Calculated properties

We ran r2SCAN+rVV10 on Ni2HfTe2 [P-3m1] and found that its interlayer sliding barrier is 2.10 meV/Å² and its interlayer sliding barrier (at the harder gap if there are two) is 2.10 meV/Å².